Calculated properties

Task: estimate the r²SCAN result for Ca2Ir2Ga [#15].
Answer: perceptual lightness L* 73, CIE 1976 a* coordinate 0.00, b* value 0.00 and C* (CIELAB color) 1

Task: estimate the r²SCAN result for Sc3BSe6 [Cmc21].
Answer: mean Bader effective charge Q_B of Sc 1.79 e, mean Bader effective charge Q_B of B 0.83 e and mean Bader effective charge Q_B of Se -1.03 e

Task: estimate the r²SCAN result for Y4Ag2AuGa [#166].
Answer: d_NN(Y–Ag) 3.09 Å, d_NN(Y–Au) 3.11 Å and d_NN(Y–Ga) 3.12 Å

Task: estimate the r²SCAN result for TaZn16 [Cmcm].
Answer: atomic volume 14.4 A^3/atom

Task: estimate the r²SCAN result for Y3Co3Al [#63].
Answer: bare plasma frequency ω_pl 2.52 eV, root-mean-square Fermi velocity 2.94 ×10⁵ m/s, ρ_0λ product 25.5 ×10⁻¹⁶ Ω m², minimum plasma frequency 1.82 eV, largest principal value of ω_p 3.33 eV and best-axis ρλ 15.6 ×10⁻¹⁶ Ω m²

Task: estimate the r²SCAN result for LaNiCuIn5 [Imm2].
Answer: Fermi-level DOS projected onto La 5d orbitals (per eV per La atom) 0.63, Fermi-level DOS projected onto La 4f orbitals (per eV per La atom) 0.13, Fermi-level DOS projected onto Ni 3d orbitals (per eV per Ni atom) 0.42, Fermi-level DOS projected onto Cu 3d orbitals (per eV per Cu atom) 0.089, Fermi-level DOS projected onto In 5s orbitals (per eV per In atom) 0.062 and Fermi-level DOS projected onto In 5p orbitals (per eV per In atom) 0.23

Task: estimate the r2SCAN+rVV10 result for Sr4P [#221].
Answer: interband part of Im ε(ω) at a photon energy of 0.5 eV 21, interband part of Im ε(ω) at a photon energy of 0.75 eV 21, interband part of Im ε(ω) at a photon energy of 1 eV 15, interband part of Im ε(ω) at a photon energy of 1.25 eV 16, interband part of Im ε(ω) at a photon energy of 1.5 eV 8.2 and interband part of Im ε(ω) at a photon energy of 2 eV 6.0

Q: What does r2SCAN+U give for NiV(PO4)2 [#11]?
A: The Pugh's ratio B/G is 1.26, the longitudinal wave speed c_L is 6.33 km/s, the transverse acoustic velocity is 3.93 km/s, the average acoustic velocity is 4.33 km/s, the T_D is 578 K and the κ_L,min is 1.6 W m-1 K-1.

Task: estimate the r2SCAN+rVV10 result for SrMnC [#129].
Answer: compression modulus 69 GPa

Q: What does r2SCAN+U give for BiCu2VO6 [#2]?
A: The distance to the convex hull is 23 meV per atom, the density ρ is 6.27 g/cm^3 and the E_form (SOC) is -1.484 eV atom⁻¹.

Q: What does HSE give for Ca3VBr8 [#166]?
A: The calculated band gap is 4.17 eV.

Q: What does r²SCAN give for TbPd2Si2 [#139]?
A: The 11 component of the elastic stiffness tensor in Voigt notation is 216 GPa, the 12 component of the elastic stiffness tensor in Voigt notation is 75.9 GPa, the 13 component of the elastic stiffness tensor in Voigt notation is 121 GPa, the 33 component of the elastic stiffness tensor in Voigt notation is 231 GPa, the 44 component of the elastic stiffness tensor in Voigt notation is 72.5 GPa and the 66 component of the elastic stiffness tensor in Voigt notation is 48.3 GPa.

Q: What does r²SCAN give for CsCuSc2S4 [Cmcm]?
A: The V_zz(Cs) is 6.35 ×10²¹ V/m², the (V_xx − V_yy)/V_zz at the Cs site is 0.99, the magnitude of the Cs quadrupole coupling constant is 0.526 MHz, the maximum cesium nuclear quadrupole resonance (NQR) frequency is 0.101 MHz, the V_zz(Cu) is -3.19 ×10²¹ V/m² and the (V_xx − V_yy)/V_zz at the Cu site is 0.47.

Q: What does r2SCAN+rVV10 give for the 119Sn Mössbauer spectrum of CsTlSnS3 [P-1]?
A: The isomer shift (IS) at the Sn site relative to CaSnO3 or SnO2 is 1.33 mm/s, the Sn quadrupole splitting is -1.14 mm/s, the V_zz(Sn) is 12.6 ×10²¹ V/m² and the (V_xx − V_yy)/V_zz at the Sn site is 0.77.

Task: estimate the r2SCAN+rVV10 shifted to the HSE06 gap result for Rb2MnSiTe4 [#121].
Answer: n_o(589 nm) 2.57 and refractive index n_c at 589 nm 2.89

Task: estimate the r2SCAN+U result for Rb4InU3O12 [#139].
Answer: E_f -2.82 eV atom⁻¹